Simulation summary

B2 MnV, (1 1 0) facet, film 10.1 angstroms in thickness by PBEsol (remark: doubtful) -> work function Φ 4.8 eV
Co2HfSi2 [No. 139], (1 0 0) facet, film 3.7 angstroms in thickness by PBEsol -> work function Φ 4.8 eV
W6Mo [No. 12], (1 1 0) facet, film 13.0 angstroms in thickness by PBE -> work function Φ 4.6 eV
HfSnSe4, 2D slab by SCAN (remark: doubtful) -> work function Φ 6.1 eV
B11 TiAg [P4/nmm], (100) surface, 5.7 Å film by PBEsol -> work function Φ 3.7 eV
ordered Ta0.4Nb0.6N [No. 38], (0 1 0) facet, film 7.4 angstroms in thickness by PBE -> work function Φ 4.5 eV
Ir2ZnB2 [No. 139], (1 0 1) facet, film 5.8 angstroms in thickness by PBE -> work function Φ 4.6 eV
V2MnCo [No. 123], (1 1 0) facet, film 4.0 angstroms in thickness by r2SCAN (remark: doubtful) -> work function Φ 4.4 eV
ordered Ta0.8Nb0.2C, (100) slab, ~9 Å slab cut parallel to the {211} planes of the cubic parent structure by optB86b-vdW -> work function Φ 4.4 eV
AlP, (110) film, about 10 Å thick, with Sb for the outermost P by PBE -> work function Φ 4.3 eV
TaNbC2 [P-6m2], (11-20) surface, 7.4 Å film by PBE -> work function Φ 4.1 eV
AlCu [R-3m], (11-20) surface, 4.2 Å film by LDA -> work function Φ 4.7 eV
MnP-type PdSi [Pnma], (100) surface, 16.6 Å film by PBE -> work function Φ 4.9 eV
B20 manganese monosilicide [No. 198], (0 0 1) facet, film 8.9 angstroms in thickness by BLYP -> work function Φ 3.7 eV
ordered NbAs0.5P0.5 [No. 44], (1 0 0) facet, film 6.8 angstroms in thickness by WC -> work function Φ 4.4 eV
TiW2 [No. 164], (0001) facet, film 16.5 angstroms in thickness by PBE -> work function Φ 4.0 eV
TiCrN2 [No. 123], (1 1 0) facet, film 8.4 angstroms in thickness by PBE -> work function Φ 3.4 eV
KYF2I2 [No. 160], 2D slab, 3-layer by PBE+D3(BJ) (remark: doubtful) -> work function Φ 6.4 eV
MoTiC2 [No. 187], (11-20) facet, film 5.4 angstroms in thickness by r2SCAN (remark: doubtful: the cells may differ in a second way, such as a distortion that only some of them made, so their differences needn't come from the stated change) -> work function Φ 4.3 eV
SrCo2As2 [I4/mmm], (101) surface, 7.4 Å film by PBE -> work function Φ 4.0 eV
TaV [No. 65], (1 0 0) facet, film 8.0 angstroms in thickness by PBE -> work function Φ 3.7 eV
hexagonal molybdenum phosphide, (11-20) facet, film 6.5 angstroms in thickness by LDA -> work function Φ 4.8 eV
B2 TiRu [No. 221], (1 1 0) facet, film 13.1 angstroms in thickness by PBE -> work function Φ 4.4 eV
NbSiAs [No. 129], (1 0 0) facet, film 3.5 angstroms in thickness by r2SCAN -> work function Φ 4.3 eV